Computed values

formula	system	theory	maximum Hirshfeld net spin (α − β) at any one carbon centre
gaseous 2-C4F6⁺	doublet, cation of: hexafluoro-2-butyne	ωB97X-D3(BJ)	0.45